tetragonal ZrO2, (100) surface plane, 7.2-Å-thick slab by SevenNet-l3i5 (machine-learned potential) → specific surface energy 0.85 J m-2; vs observed: ZrO2 (tetragonal, P42/nmc): mean surface energy 0.9 J/m² (powder, nanostructure, surface enthalpy, nanocrystalline, area from XRD crystallite size, oxide melt solution calorimetry)
Cu3Au-type PtNi3 by DFT-LDA → DOS within ~0.2 eV of EF 1.769 states/eV per atom, spin polarization near the Fermi level -61.59 %, largest local magnetic moment (spin contribution) 0.650 Bohr magnetons
GeSi2 in P3m1, (11-20) surface plane, H-capped slab of thickness 5.9 Å by DFT (PBE) → electron affinity χ 3.02 eV
wurtzite AlSb in P63mc, (11-20) surface plane, 8.7-Å-thick slab by WC → electron affinity χ 3.66 eV; vs observed: AlSb (zincblende, F-43m): electron affinity 3.6 eV (300 K)
H2CdGeO4 in Pm, neutral missing hydrogen atom (VH) (site 2 of 2), relative to the pure elements, supercell of 32 atoms by vdW-DF-cx (remark: doubtful: it includes the strain energy of another functional's geometry) → ΔEf 2.57 eV
IrCuAl2 in Cmme, (110) surface plane, 6.5-Å-thick slab by DFT (PBE) → mean nearest-neighbor separation 2.533 angstrom, distance between the top and bottom atomic planes of the slab 4.587 angstrom, shortest interatomic distance 2.478 angstrom
In2GaAlP4 in Cm, (010) surface, 4.0 Å film by DFT (PBEsol) → mean nearest-neighbor separation 2.345 angstrom, distance between the top and bottom atomic planes of the slab 2.642 angstrom, shortest interatomic distance 2.291 angstrom
WHfSe2Te2 in P-6m2, Sb substituting for Te, 1 in 8 by r²SCAN+D3(BJ) (remark: doubtful: the cell's symmetry or starting geometry may have kept it from a lower structure) → DOS within ~0.4 eV of EF 0.442 states/eV per atom
YScAlN3 in Pmmm by PET-OMat-S (machine-learned potential) → shear modulus (VRH average) 115.2 GPa, Young's modulus (Voigt–Reuss–Hill average) 285.9 GPa, highest zone-center phonon frequency of the computed cell 687.3 cm⁻¹
TiSnSe4 in P3m1, neutral antisite selenium on the titanium sublattice (SeTi), relative to the pure elements, supercell of 24 atoms by PBE+D3(BJ) → ΔEf 3.63 eV
FeSi-type PtGa by DFT (PBEsol) → DOS within ~0.2 eV of EF 0.217 states/eV per atom
Ga4SeS3 in Cm, sheet, N = 2 layers by PBEsol+D3 → calculated Eg^dir 1.988 eV
W3S5Te, neutral missing tungsten atom (VW) (next to 5 S and 1 Te) in a sheet, 27 atoms/cell by revPBE (remark: doubtful) → electron affinity χ 4.68 eV
SnGeSeTe in Pmc21, sheet, 3 layers by rev-vdW-DF2 (remark: doubtful) → cleavage energy Ecl 0.47 J m-2
SiGe in Iba2, Al substituting for Ge, 1 in 16 by DFT (PBE) → cell length a 6.841 angstrom, cell parameter along the b axis 6.844 angstrom, c 6.844 angstrom, average distance from the dopant site to its 4 nearest neighbors 2.488 angstrom, relative change in volume per atom 0.029 %
PdCuSn2 in Pnnm, (010) surface, 10.6 Å film by DFT (PBEsol) → vacuum work function 4.37 eV
TiZr in Pmmn, (100) surface plane, 7.6-Å-thick slab by DFT (PBEsol) → specific surface energy 1.83 J m-2
W3HfS8 in P-6m2, niobium replacing tungsten (NbW) (site 2 of 2), sublattice concentration 1/9 by PBE+D3(BJ) → DOS within ~0.4 eV of EF 0.200 states/eV per atom
TaMoS3Se in P3m1, chlorine replacing sulfur (ClS) (site 1 of 3), sublattice concentration 1/12 by DFT-LDA → DOS within ~0.4 eV of EF 0.258 states/eV per atom
ScSbSeTe2 in R3m by HSE03 → calculated Eg^dir 1.269 eV
HfSnGe2O8 in C2, neutral antisite hafnium on the germanium sublattice (HfGe) (site 1 of 2), 24 atoms/cell by r2SCAN meta-GGA → calculated largest Eg near the Fermi energy 3.482 eV, calculated E_LUMO − E_HOMO 3.482 eV
hcp Pd in P63/mmc, (0001) surface, 11.4 Å film by DFT (PBEsol) → vacuum work function 5.44 eV; vs observed: Pd (Fm-3m): work function 5.12 eV (given as chemical potential of solid metal)
InGaPSb in P3m1, (11-20) surface plane, 8.4-Å-thick slab by HSE06 hybrid DFT → electron affinity χ 3.61 eV
HfZr2NbN4 in P-6m2 by DFT (PBEsol) → cell length a 3.096 angstrom, c 10.90 angstrom, mass per unit volume 9.358 g/cc, mean nearest-neighbor separation 2.231 angstrom, shortest interatomic distance 2.212 angstrom